a-GaZnO (Ga:Zn = 1:5), Zn atom (bonded to 4 O; 3.34 Å from the defect) at an O vacancy holding two H (charge 0; as two H on metals; the missing O was bonded to 1 Ga and 3 Zn; nearest metals Ga at 1.8 Å, Zn at 2.0 Å, Zn at 2.7 Å, Zn at 2.8 Å and Zn at 3.1 Å) by LAK on r2SCAN geometries (remark: such values missed their lab check; a learned potential made the glass) => ⁶⁷Zn quadrupole coupling constant (C_Q) 14.4 MHz